Within r2SCAN meta-GGA, Au2SnSb (Pmmm) is found to have an average net Bader charge per Au atom of -0.67 e, an average net Bader charge per Sn atom of 0.78 e and an average net Bader charge per Sb atom of 0.55 e. Within r2SCAN meta-GGA, Sc3Mg3Zn2 (R3m) is found to have an average net Bader charge per Sc atom of 1.20 e, an average net Bader charge per Mg atom of 0.54 e and an average net Bader charge per Zn atom of -2.61 e. Li2TlLaO4 (I-42m) was studied in r2SCAN meta-GGA, where its average net Bader charge per Li atom equals 0.89 e, its average net Bader charge per Tl atom equals 1.43 e, its average net Bader charge per La atom equals 2.10 e and its average net Bader charge per O atom equals -1.33 e. Within r2SCAN meta-GGA, Ba2VH6 (Fm-3m) is found to have an average net Bader charge per Ba atom of 1.44 e, an average net Bader charge per V atom of 1.15 e and an average net Bader charge per H atom of -0.67 e. KUAu2Sb2 (P-3m1) was studied in r2SCAN+rVV10, where its average net Bader charge per K atom equals 0.78 e, its average net Bader charge per U atom equals 1.71 e, its average net Bader charge per Au atom equals -0.91 e and its average net Bader charge per Sb atom equals -0.34 e. Gd3WB7 (Cmcm) was studied in r2SCAN meta-GGA, where its average net Bader charge per Gd atom equals 1.47 e, its average net Bader charge per W atom equals 0.89 e and its average net Bader charge per B atom equals -0.76 e. K2CaP4O12 (I-4) was studied in r2SCAN meta-GGA, where its average net Bader charge per K atom equals 0.89 e, its average net Bader charge per Ca atom equals 1.70 e, its average net Bader charge per P atom equals 3.85 e and its average net Bader charge per O atom equals -1.57 e. Within r2SCAN meta-GGA, MnIn12 (Im-3) is found to have an average net Bader charge per Mn atom of 0.36 e and an average net Bader charge per In atom of -0.03 e. CaAg3F12 (R-3c) was studied in r2SCAN meta-GGA, where its average net Bader charge per Ag atom equals 1.59 e, its average net Bader charge per Ca atom equals 1.71 e and its average net Bader charge per F atom equals -0.54 e. K3I2Br (P-3m1) was studied in r2SCAN+rVV10, where its average net Bader charge per K atom equals 0.83 e, its average net Bader charge per I atom equals -0.82 e and its average net Bader charge per Br atom equals -0.85 e. Within r2SCAN meta-GGA, V3Mo2Ru (Cmmm) is found to have an average net Bader charge per V atom of 0.81 e, an average net Bader charge per Mo atom of -0.56 e and an average net Bader charge per Ru atom of -1.32 e. YPt4Ga (Cmcm) was studied in r2SCAN meta-GGA, where its average net Bader charge per Y atom equals 1.87 e, its average net Bader charge per Pt atom equals -0.66 e and its average net Bader charge per Ga atom equals 0.77 e. Within r2SCAN meta-GGA, Y3CoZn (P-1) is found to have an average net Bader charge per Y atom of 1.26 e, an average net Bader charge per Co atom of -2.04 e and an average net Bader charge per Zn atom of -1.74 e. Ni3RuSi2 (Pmc21) was studied in r2SCAN meta-GGA, where its average net Bader charge per Ni atom equals -0.27 e, its average net Bader charge per Ru atom equals -0.41 e and its average net Bader charge per Si atom equals 0.62 e. NiRhPt6 (P4/mmm) was studied in r2SCAN meta-GGA, where its average net Bader charge per Ni atom equals 0.53 e, its average net Bader charge per Rh atom equals 0.32 e and its average net Bader charge per Pt atom equals -0.14 e. Within r2SCAN meta-GGA, LaNiCu2Zn (Imm2) is found to have an average net Bader charge per La atom of 1.47 e, an average net Bader charge per Ni atom of -0.64 e, an average net Bader charge per Cu atom of -0.39 e and an average net Bader charge per Zn atom of -0.04 e. Within r2SCAN meta-GGA, Zr3ON (R-3) is found to have an average net Bader charge per Zr atom of 1.13 e, an average net Bader charge per O atom of -1.49 e and an average net Bader charge per N atom of -1.91 e. NaPt5Ge2 (Immm) was studied in r2SCAN meta-GGA, where its average net Bader charge per Na atom equals 0.84 e, its average net Bader charge per Pt atom equals -0.45 e and its average net Bader charge per Ge atom equals 0.71 e. iron trialuminide (Cmcm) was studied in r2SCAN meta-GGA, where its average net Bader charge per Fe atom equals -3.80 e and its average net Bader charge per Al atom equals 1.27 e. Within r2SCAN+rVV10, GeVTe6 (C2/m) is found to have an average net Bader charge per Ge atom of 0.26 e, an average net Bader charge per V atom of 1.15 e and an average net Bader charge per Te atom of -0.23 e. La5BiSb4 (Immm) was studied in r2SCAN+rVV10, where its average net Bader charge per La atom equals 1.59 e, its average net Bader charge per Bi atom equals -1.52 e and its average net Bader charge per Sb atom equals -1.61 e. Within r2SCAN+rVV10, Ge2As2Te5 (P-3m1) is found to have an average net Bader charge per Ge atom of 0.41 e, an average net Bader charge per As atom of 0.19 e and an average net Bader charge per Te atom of -0.24 e. Within r2SCAN meta-GGA, Sr2PtAuN (P4/mmm) is found to have an average net Bader charge per Sr atom of 1.42 e, an average net Bader charge per Pt atom of -0.31 e, an average net Bader charge per Au atom of -1.21 e and an average net Bader charge per N atom of -1.31 e. YPd4Ge2 (P42/mnm) was studied in r2SCAN meta-GGA, where its average net Bader charge per Y atom equals 1.80 e, its average net Bader charge per Pd atom equals -0.46 e and its average net Bader charge per Ge atom equals 0.02 e. KScSn2Br8 (P2/m) was studied in r2SCAN+rVV10, where its average net Bader charge per K atom equals 0.84 e, its average net Bader charge per Sc atom equals 1.92 e, its average net Bader charge per Sn atom equals 1.23 e and its average net Bader charge per Br atom equals -0.65 e. Within r2SCAN+rVV10, C18H18N2O (P-1) is found to have an average net Bader charge per C atom of 0.16 e, an average net Bader charge per H atom of 0.05 e, an average net Bader charge per O atom of -1.17 e and an average net Bader charge per N atom of -1.30 e. Within r2SCAN meta-GGA, La3Rh2 (R-3) is found to have an average net Bader charge per La atom of 1.09 e and an average net Bader charge per Rh atom of -1.64 e. Hf2SbTe2 (R-3m) was studied in r2SCAN+rVV10, where its average net Bader charge per Hf atom equals 1.67 e, its average net Bader charge per Sb atom equals -1.55 e and its average net Bader charge per Te atom equals -0.89 e. Within r2SCAN+rVV10, DyPSeS3 (P-1) is found to have an average net Bader charge per Dy atom of 1.95 e, an average net Bader charge per P atom of 1.34 e, an average net Bader charge per Se atom of -0.63 e and an average net Bader charge per S atom of -0.89 e. Y3Au2In4 (C2/m) was studied in r2SCAN meta-GGA, where its average net Bader charge per Y atom equals 1.66 e, its average net Bader charge per Au atom equals -1.53 e and its average net Bader charge per In atom equals -0.48 e. Within r2SCAN meta-GGA, Pd2Cu2P (Ccc2) is found to have an average net Bader charge per Pd atom of -0.16 e, an average net Bader charge per Cu atom of 0.30 e and an average net Bader charge per P atom of -0.29 e. Within r2SCAN meta-GGA, potassium ditellurite (P21/c) is found to have an average net Bader charge per K atom of 0.86 e, an average net Bader charge per Te atom of 2.28 e and an average net Bader charge per O atom of -1.26 e.